DFT results

formula; case; theory; remark; (+1/0) charge transition level above the VBM of In0.5Ga0.5As [eV]
As on Ga's site near the interface of Al2O3 on As-terminated In0.5Ga0.5As(001); 2.2 Å into the In0.5Ga0.5As from interface 2, the lower As-terminated (001) face of In0.5Ga0.5As against Al2O3, at a site bonded to 4 As; TASK; "one site in one model; the same calculation in HSE06 missed its lab check"; 0.13